{"compound": "sodium platinum hydride (Na2PtH6)", "space_group": "No. 225", "method": "GGA-PBEsol", "density [g/cm3]": 4.319, "average nearest-neighbor distance ⟨dNN⟩ [Å]": 1.849, "lattice constant a [Å]": 7.243, "average of the 12 shortest interatomic distances from the Na site [Å]": 2.566, "experiment": "a = 7.34 Å"}
{"compound": "Au1 Br2 Cu1 O4", "system": "two-dimensional (2D) nanosheet", "method": "GGA-PBE", "conduction-band effective mass [mₑ]": 1.37}
{"compound": "potassium scandium oxide (KScO2)", "space_group": "No. 166", "system": "+0.8% (0001) biaxial strain", "method": "GGA-PBE", "total energy per atom referenced to zero strain [meV atom⁻¹]": 1.261, "average in-plane stress (tensile positive) [GPa]": 2.024}
{"compound": "Ti-Nb compound Ti9Nb", "space_group": "No. 187", "system": "at 5 gigapascals", "method": "GFN1-xTB (tight binding)", "V/N [Å3/atom]": 17}